crystal & symmetry & case & method & remark & result \\
\hline
Hg$_3$SeTe$_2$ & I$\bar{4}$m2 & -2.25% strain applied along the [100] axis & PET-OMAD-S (machine-learned potential) & - & lowest ω$_{opt}$(Γ) (< 0 if imaginary) 12.37 cm-1 \\
Fe$_2$RuAl$_3$ & P4/mmm & - & GGA-PBEsol & - & magnetic moment per atom 0.26 μ_B/atom \\
LuHBrI & P63mc & - & rVV10 & - & bulk modulus B 31 GPa \\
BaGa$_4$Ge$_3$ & P4/mmm & - & vdW-DF-C09 & - & volume 22.1 Å^3/atom \\
Al$_2$RuCu & Fm$\bar{3}$m & - & GGA-PBEsol & - & resistivity ρ at 300 K 10.3 uOhm cm \\
Hg$_3$ZnSe$_2$Te$_2$ & R3m & - & GGA-PBEsol & - & formation energy per atom -0.23 eV atom⁻¹ \\
CaYB$_2$O$_6$ & R$\bar{3}$ & - & GGA-PBEsol & doubtful: the average over energy may be far from the value at the Fermi level itself, and can even change the other way & D(E) averaged from about 0.2 eV below to about 0.2 eV above E$_F$ 0.703 states/eV per atom \\
Zr$_2$TaRh$_9$ & P$\bar{3}$m1 & - & r2SCAN+SOC & - & formation energy per atom -0.71 eV atom⁻¹ \\
ordered AlTe$_{0.5}$Se$_{0.5}$ & R3m & - & DFT-LDA & - & formation energy per atom -0.47 eV atom⁻¹ \\
ordered Sc$_{0.75}$In$_{0.25}$N & Pmmm & +1.2% equibiaxial strain in (010) & SCAN+rVV10 & - & volume 11.8 Å^3/atom \\
δ-Al$_3$Ni$_2$ & P$\bar{3}$m1 & under +2.25% shear between [0001] and [11$\bar{2}$0] & MACE-MPA-0 (machine-learned potential) & - & E$_{strained}$ − E$_{unstrained}$ 1.926 meV atom⁻¹; τ 1.975 GPa \\
K$_2$SnTaO$_6$ & Fm$\bar{3}$m & - & HSE06 hybrid DFT & - & Poisson's ratio (Hill) 0.261; longitudinal sound speed in the polycrystalline material 7.090 km s⁻¹; speed of sound (shear waves, polycrystal) 4.032 km s⁻¹; Debye temperature (elastic) 565.5 K \\
BaNi2Cu3 & P6/mmm & - & r2SCAN meta-GGA & - & c-axis resistivity scaling figure of merit (ρ$_{0λ}$) 15.63 10⁻¹⁶ Ω m² \\
Ag$_2$CuSnS$_4$ & I$\bar{4}$ & - & HSE06 hybrid DFT & - & D(E) averaged from about 0.2 eV below to about 0.2 eV above E$_F$ 0.588 states/eV per atom \\
Ti2RuSi2 & Immm & +0.8% biaxial strain in the (001) plane & r2SCAN meta-GGA & - & lowest ω$_{opt}$(Γ) (< 0 if imaginary) 150.1 cm-1 \\
AgCuF$_6$ & P312 & - & WC & doubtful: a missing or small moment may come from starting with too little spin, or none & calculated bandgap 0.00 eV \\
NiNb & P21/m & - & PBEsol+DMFT & - & maximum long-time d-shell magnetic moment in the paramagnetic phase 0.154 μ_B; maximum equal-time d-shell moment 1.753 μ_B; ratio of the quasiparticle effective mass to the band mass 1.277 \\
NbRuCo2 & P4/mmm & - & BEEF-vdW & - & formation energy per atom -0.13 eV atom⁻¹ \\
Pt$_4$Cu & I4/mmm & - & AM05 & doubtful: it includes the strain energy of another functional's geometry & formation energy per atom -0.04 eV atom⁻¹ \\
BaIrGe$_2$ & R$\bar{3}$m & - & MACE-MPA-0 (machine-learned potential) & - & formation energy per atom -0.53 eV atom⁻¹ \\
Ba$_2$GaTaO$_6$ & Fm$\bar{3}$m & - & r2SCAN+rVV10 & - & volume 13.0 Å^3/atom \\
SrSbBiO$_6$ & P312 & -1.5% strain applied along the [11$\bar{2}$0] axis & r2SCAN meta-GGA & without LO-TO splitting & highest phonon wavenumber at q = 0 (without LO–TO splitting) 646 cm-1 \\
Ga$_3$AlN$_3$Sb & Amm2 & - & MACE-MPA-0 (machine-learned potential) & - & lowest ω$_{opt}$(Γ) (< 0 if imaginary) 67.15 cm-1 \\
Zr4InO2S & P-6m2 & - & r2SCAN meta-GGA & - & D(E) averaged from about 0.2 eV below to about 0.2 eV above E$_F$ 0.513 states/eV per atom \\